First-principles data

a-Nb0.61Si0.39O2.3 by r2SCAN+rVV10 (remark: a learned potential made the glass; the cells have voids) => Cahill–Pohl κ_min at 300 K 0.75 W/(m K), Cahill-Pohl minimum thermal conductivity at high temperature 0.80 W/(m K), P-wave velocity VP 4.17 km s⁻¹, transverse sound speed cT 2.46 km s⁻¹
a-Zr0.58Al0.37Ti0.05O1.81 by r2SCAN+rVV10 (remark: a learned potential made the glass) => Cahill–Pohl κ_min at 300 K 1.2 W/(m K), Cahill-Pohl minimum thermal conductivity at high temperature 1.4 W/(m K), P-wave velocity VP 6.36 km s⁻¹, transverse sound speed cT 3.36 km s⁻¹
amorphous Hf50Si50 oxynitride with 50% N by r2SCAN+rVV10 (remark: a learned potential made the glass) => Cahill–Pohl κ_min at 300 K 1.1 W/(m K), Cahill-Pohl minimum thermal conductivity at high temperature 1.2 W/(m K), P-wave velocity VP 5.57 km s⁻¹, transverse sound speed cT 2.99 km s⁻¹
a-Se0.82Ge0.13Sb0.05 by r2SCAN+rVV10 (remark: a learned potential made the glass; its conductivities tend to be high) => Cahill–Pohl κ_min at 300 K 0.23 W/(m K), Cahill-Pohl minimum thermal conductivity at high temperature 0.24 W/(m K), P-wave velocity VP 2.01 km s⁻¹, transverse sound speed cT 1.07 km s⁻¹
a-Te-Ge-Sb (25 at.% Ge and 25 at.% Sb, balance Te) by r2SCAN+rVV10 (remark: a learned potential made the glass; its conductivities tend to be high) => Cahill–Pohl κ_min at 300 K 0.28 W/(m K), Cahill-Pohl minimum thermal conductivity at high temperature 0.28 W/(m K), P-wave velocity VP 2.44 km s⁻¹, transverse sound speed cT 1.35 km s⁻¹
a-La0.49Si0.23Zr0.16Sc0.12O1.7 by r2SCAN+rVV10 (remark: a learned potential made the glass) => Cahill–Pohl κ_min at 300 K 0.88 W/(m K), Cahill-Pohl minimum thermal conductivity at high temperature 0.98 W/(m K), P-wave velocity VP 5.18 km s⁻¹, transverse sound speed cT 2.62 km s⁻¹
a-Te0.74Ge0.26 by r2SCAN+rVV10 (remark: a learned potential made the glass; its conductivities tend to be high) => Cahill–Pohl κ_min at 300 K 0.24 W/(m K), Cahill-Pohl minimum thermal conductivity at high temperature 0.24 W/(m K), P-wave velocity VP 2.21 km s⁻¹, transverse sound speed cT 1.20 km s⁻¹
amorphous Zn74Si14W12 oxide by r2SCAN+rVV10 (remark: a learned potential made the glass) => Cahill–Pohl κ_min at 300 K 0.91 W/(m K), Cahill-Pohl minimum thermal conductivity at high temperature 1.0 W/(m K), P-wave velocity VP 4.85 km s⁻¹, transverse sound speed cT 2.42 km s⁻¹
a-Al0.75Sr0.25O1.38 by r2SCAN+rVV10 (remark: a learned potential made the glass) => Cahill–Pohl κ_min at 300 K 1.1 W/(m K), Cahill-Pohl minimum thermal conductivity at high temperature 1.3 W/(m K), P-wave velocity VP 5.96 km s⁻¹, transverse sound speed cT 3.31 km s⁻¹
a-Sn0.38Ga0.26In0.2Zn0.16O1.61 by r2SCAN+rVV10 (remark: a learned potential made the glass) => Cahill–Pohl κ_min at 300 K 0.98 W/(m K), Cahill-Pohl minimum thermal conductivity at high temperature 1.1 W/(m K), P-wave velocity VP 5.18 km s⁻¹, transverse sound speed cT 2.70 km s⁻¹
a-Ta0.82Zr0.1Si0.08O2.41 by r2SCAN+rVV10 (remark: a learned potential made the glass) => Cahill–Pohl κ_min at 300 K 0.74 W/(m K), Cahill-Pohl minimum thermal conductivity at high temperature 0.79 W/(m K), P-wave velocity VP 3.84 km s⁻¹, transverse sound speed cT 2.21 km s⁻¹
amorphous Hf61Ta31Ba8 oxide by r2SCAN+rVV10 (remark: a learned potential made the glass) => Cahill–Pohl κ_min at 300 K 0.85 W/(m K), Cahill-Pohl minimum thermal conductivity at high temperature 0.93 W/(m K), P-wave velocity VP 4.48 km s⁻¹, transverse sound speed cT 2.37 km s⁻¹
a-In0.83Si0.1W0.07O1.66 by r2SCAN+rVV10 (remark: a learned potential made the glass) => Cahill–Pohl κ_min at 300 K 0.86 W/(m K), Cahill-Pohl minimum thermal conductivity at high temperature 0.95 W/(m K), P-wave velocity VP 4.76 km s⁻¹, transverse sound speed cT 2.41 km s⁻¹
amorphous Ge6S50Te44 by r2SCAN+rVV10 (remark: a learned potential made the glass; its conductivities tend to be high) => Cahill–Pohl κ_min at 300 K 0.26 W/(m K), Cahill-Pohl minimum thermal conductivity at high temperature 0.27 W/(m K), P-wave velocity VP 2.27 km s⁻¹, transverse sound speed cT 1.21 km s⁻¹
a-InSnOx (In:Sn = 95:5) by r2SCAN+rVV10 (remark: a learned potential made the glass) => Cahill–Pohl κ_min at 300 K 0.89 W/(m K), Cahill-Pohl minimum thermal conductivity at high temperature 0.99 W/(m K), P-wave velocity VP 4.98 km s⁻¹, transverse sound speed cT 2.50 km s⁻¹
amorphous Si65Al30Ca5 oxynitride with 52% N by r2SCAN+rVV10 (remark: a learned potential made the glass) => Cahill–Pohl κ_min at 300 K 1.4 W/(m K), Cahill-Pohl minimum thermal conductivity at high temperature 1.9 W/(m K), P-wave velocity VP 8.39 km s⁻¹, transverse sound speed cT 4.80 km s⁻¹
amorphous silicon aluminum oxynitride (Al/(Si+Al) = 0.17, N/(N+O) = 0.05) by r2SCAN+rVV10 (remark: a learned potential made the glass) => Cahill–Pohl κ_min at 300 K 1.1 W/(m K), Cahill-Pohl minimum thermal conductivity at high temperature 1.4 W/(m K), P-wave velocity VP 6.42 km s⁻¹, transverse sound speed cT 3.79 km s⁻¹
glassy HfAlOx (Hf:Al = 52:48) by r2SCAN+rVV10 (remark: a learned potential made the glass) => Cahill–Pohl κ_min at 300 K 1.1 W/(m K), Cahill-Pohl minimum thermal conductivity at high temperature 1.3 W/(m K), P-wave velocity VP 5.63 km s⁻¹, transverse sound speed cT 2.93 km s⁻¹
a-Sn0.4Ga0.36Al0.24O1.7 by r2SCAN+rVV10 (remark: a learned potential made the glass) => Cahill–Pohl κ_min at 300 K 1.1 W/(m K), Cahill-Pohl minimum thermal conductivity at high temperature 1.3 W/(m K), P-wave velocity VP 5.89 km s⁻¹, transverse sound speed cT 3.04 km s⁻¹
a-Zn0.53Ga0.39Sn0.08O1.27 by r2SCAN+rVV10 (remark: a learned potential made the glass) => Cahill–Pohl κ_min at 300 K 0.98 W/(m K), Cahill-Pohl minimum thermal conductivity at high temperature 1.1 W/(m K), P-wave velocity VP 5.20 km s⁻¹, transverse sound speed cT 2.65 km s⁻¹
amorphous Hf55Ti45 oxide by r2SCAN+rVV10 (remark: a learned potential made the glass) => Cahill–Pohl κ_min at 300 K 0.98 W/(m K), Cahill-Pohl minimum thermal conductivity at high temperature 1.1 W/(m K), P-wave velocity VP 5.07 km s⁻¹, transverse sound speed cT 2.63 km s⁻¹
amorphous Al58Mg21Ti21 oxide by r2SCAN+rVV10 (remark: a learned potential made the glass) => Cahill–Pohl κ_min at 300 K 1.3 W/(m K), Cahill-Pohl minimum thermal conductivity at high temperature 1.7 W/(m K), P-wave velocity VP 7.24 km s⁻¹, transverse sound speed cT 3.86 km s⁻¹
amorphous Ge44Sb20Te30Se6 by r2SCAN+rVV10 (remark: a learned potential made the glass; its conductivities tend to be high) => Cahill–Pohl κ_min at 300 K 0.33 W/(m K), Cahill-Pohl minimum thermal conductivity at high temperature 0.33 W/(m K), P-wave velocity VP 2.75 km s⁻¹, transverse sound speed cT 1.51 km s⁻¹
a-Al0.5Sc0.5Ox by r2SCAN+rVV10 (remark: a learned potential made the glass) => Cahill–Pohl κ_min at 300 K 1.3 W/(m K), Cahill-Pohl minimum thermal conductivity at high temperature 1.6 W/(m K), P-wave velocity VP 6.92 km s⁻¹, transverse sound speed cT 3.82 km s⁻¹
amorphous hafnium zirconium yttrium oxynitride (Zr/(Hf+Zr+Y) = 0.35, Y/(Hf+Zr+Y) = 0.21, N/(N+O) = 0.08) by r2SCAN+rVV10 (remark: a learned potential made the glass) => Cahill–Pohl κ_min at 300 K 0.96 W/(m K), Cahill-Pohl minimum thermal conductivity at high temperature 1.1 W/(m K), P-wave velocity VP 5.27 km s⁻¹, transverse sound speed cT 2.71 km s⁻¹
amorphous Si36H27B21N16 at 2.413 g/cm³ by r2SCAN+rVV10 (remark: a learned potential made the glass) => Cahill–Pohl κ_min at 300 K 1.5 W/(m K), Cahill-Pohl minimum thermal conductivity at high temperature 2.1 W/(m K), P-wave velocity VP 8.50 km s⁻¹, transverse sound speed cT 4.77 km s⁻¹
a-InSnOx (In:Sn = 92:8) by r2SCAN+rVV10 (remark: a learned potential made the glass) => Cahill–Pohl κ_min at 300 K 0.90 W/(m K), Cahill-Pohl minimum thermal conductivity at high temperature 1.0 W/(m K), P-wave velocity VP 5.05 km s⁻¹, transverse sound speed cT 2.53 km s⁻¹
a-Si0.83Al0.17O1.92 by r2SCAN+rVV10 (remark: a learned potential made the glass) => Cahill–Pohl κ_min at 300 K 1.1 W/(m K), Cahill-Pohl minimum thermal conductivity at high temperature 1.2 W/(m K), P-wave velocity VP 5.94 km s⁻¹, transverse sound speed cT 3.55 km s⁻¹
a-GaSnInOx (Ga:Sn:In = 40:40:20) by r2SCAN+rVV10 (remark: a learned potential made the glass) => Cahill–Pohl κ_min at 300 K 1.0 W/(m K), Cahill-Pohl minimum thermal conductivity at high temperature 1.1 W/(m K), P-wave velocity VP 5.32 km s⁻¹, transverse sound speed cT 2.78 km s⁻¹
amorphous Hf59Al29Zr12 oxide by r2SCAN+rVV10 (remark: a learned potential made the glass) => Cahill–Pohl κ_min at 300 K 1.0 W/(m K), Cahill-Pohl minimum thermal conductivity at high temperature 1.2 W/(m K), P-wave velocity VP 5.34 km s⁻¹, transverse sound speed cT 2.74 km s⁻¹
a-Si-N-C (18 at.% N and 5 at.% C, balance Si, ρ = 2.630 g/cm³) by r2SCAN+rVV10 (remark: a learned potential made the glass) => Cahill–Pohl κ_min at 300 K 1.2 W/(m K), Cahill-Pohl minimum thermal conductivity at high temperature 1.6 W/(m K), P-wave velocity VP 8.39 km s⁻¹, transverse sound speed cT 4.73 km s⁻¹
a-Se0.46Ge0.34Te0.2 by r2SCAN+rVV10 (remark: a learned potential made the glass; its conductivities tend to be high) => Cahill–Pohl κ_min at 300 K 0.27 W/(m K), Cahill-Pohl minimum thermal conductivity at high temperature 0.27 W/(m K), P-wave velocity VP 2.27 km s⁻¹, transverse sound speed cT 1.27 km s⁻¹